r²SCAN run on CaO3 (Aea2) (remark: signs depend on the cell's orientation) finished: piezoelectric strain coefficient (d15) = 6.9 pC/N, piezoelectric strain coefficient (d24) = 11.9 pC/N, piezoelectric strain coefficient (d31) = 4.1 pC/N, piezoelectric strain coefficient (d32) = 8.3 pC/N, piezoelectric strain coefficient (d33) = -13.0 pC/N
r²SCAN run on Ba2LaSbO6 (C2/m) finished: highest polar longitudinal frequency = 683 cm-1
r²SCAN run on Sc11Nb3O24 (P1) finished: largest longitudinal e = 1.14 C/m², largest longitudinal d = 6.4 pC/N, largest shear d = 9.6 pC/N, size of hydrostatic d = 2.6 pC/N, largest longitudinal g = 20.8 mV m/N, largest thickness coupling k2 = 1.6 %
r²SCAN run on BaPdF5 (P-1) finished: electronic permittivity = 3.73, ionic permittivity = 4.85, refractive index = 1.93, birefringence = 0.667, reflectance below the gap = 0.101, electronic polarisability = 11.8 Å³ per formula unit